First-principles data

At the DFT-PBEsol level, Pd4BiAs3 (100) (Imm2) (t_film = 9.7 Å) shows a density of states within about 0.2 eV of the Fermi level of 0.350 states/eV per atom.

At the DFT-r2SCAN level, CdSbTe2Cl (C2/m) shows a volume of 32.0 Å³ per atom.

At the optPBE-vdW level, a thin (010)-oriented layer of TiW2NbO8 (ca. 10 Å thick, in the ordered crystal's own setting, outermost O sites occupied by Se) shows a density of states within about 0.2 eV of the Fermi level of 0.516 states/eV per atom.

According to SevenNet-l3i5 (machine-learned potential), the (010) surface of Ge2STe (P21/m) (10.0 Å film) has a surface energy of 0.19 J/m².

At the rev-vdW-DF2 level, 1T-TiSe2 (P-3m1) shows a density of states within about 0.4 eV of the Fermi level of 0.363 states/eV per atom.

At the HISS level, InGa3P3As (11-20) (R3m) (t_film = 5.9 Å) shows an electron affinity of 4.67 eV.

At the PET-MAD-S 1.6 (machine-learned potential) level, the (100) surface of ZrPd2Cu (I4/mmm) (3.9 Å film) shows a surface energy of 1.97 J/m².

According to PET-OMat-S (machine-learned potential), C substituting for P in YCo2P2 (P-3m1) (1 in 12) has a substitution energy of 2.43 eV.

According to DFT-r2SCAN, Co3Cu4Al7 (P4/mmm) has a density of states within about 0.4 eV of the Fermi level of 0.226 states/eV per atom, a spin polarisation near the Fermi level of 22.32 % and a largest spin moment on one atom of 0.864 μB.

At the DFT-HSE06 level, substitutional lead on the copper site in KCuS (Pnma) (1 out of 8) shows a lattice constant a of 10.75 Å, a lattice constant b of 5.375 Å, a lattice constant c of 6.473 Å, a mean distance from the doped site to its 2 nearest neighbours of 2.684 Å and a change in volume per atom of 2.802 %.

At the SevenNet-l3i5 (machine-learned potential) level, ScGaSi2O7 (C2) shows a shear modulus (Hill average) of 67.88 GPa, a Young's modulus (Hill average) of 178.0 GPa, a highest zone-centre vibration of the computed cell of 1092 cm⁻¹, a Poisson's ratio (Hill average) of 0.311, a longitudinal speed of sound in a polycrystal of 8.048 km/s and a transverse speed of sound in a polycrystal of 4.214 km/s.

At the DFT-PBEsol level, the neutral zinc self-interstitial in Rb2Zn3O4 (C2/c) (vs. pure elements, 36 atoms/cell) shows a formation energy of 2.85 eV.

According to DFT-HSE06, Sr6SeTe5 (C2/m) has a formation energy of -2.00 eV per atom.

At the DFT-r2SCAN level, substitutional lithium on the gallium site in Mg2Cu3Ga (P63/mmc) (1 out of 6) shows a lattice constant a of 5.042 Å, a lattice constant c of 7.894 Å, a mean distance from the doped site to its 6 nearest neighbours of 2.484 Å and a change in volume per atom of -0.155 %.

At the MS0 level, Cu2VSe4 (P-42m) shows a density of states within about 0.4 eV of the Fermi level of 0.636 states/eV per atom.

At the r²SCAN+D3(BJ) level, HfTaSnSe6 (Cm) shows a density of states within about 0.2 eV of the Fermi level of 0.235 states/eV per atom.

At the DFT-PBEsol level, Pt2AuSn4 (R-3m) shows a lowest optical phonon at the zone centre (negative if imaginary) of 42.15 cm⁻¹.

According to DFT-HSE06, the (001) surface of Hf2Co4Ga3 (C2/m) (7.8 Å film) (remark: doubtful) has a work function of 4.75 eV.

According to vdW-DF, CaIn2 (P63/mmc) has a density of states within about 0.2 eV of the Fermi level of 0.159 states/eV per atom.

According to DFT-r2SCAN, WV2IrO8 (Imm2) has a net magnetic moment of 0.25 μB per atom.

At the PET-OMat-S (machine-learned potential) level, Sn3GeS6SeTe (Cm) shows a formation energy of -0.27 eV per atom.

According to DFT-PBEsol, Ge2SnSiO8 (P-1) has a formation energy of -1.95 eV per atom.

According to DFT-HSE06, Cs2AgCl7 (010) (I4/mmm) (t_film = 11.3 Å) has a mean distance to the nearest neighbour of 2.576 Å, a distance between the film's outermost nuclei of 11.09 Å and a shortest distance between two atoms of 2.265 Å.

According to DFT-HSE06, TaNbMoCr (110) (F-43m) (t_film = 4.4 Å) has a density of states within about 0.2 eV of the Fermi level of 0.910 states/eV per atom.